Simulation summary

## Nb$_{3}$I$_{6}$F in Cmce, No. 64
r²SCAN+rVV10 results
net moment: 0.00 μB per atom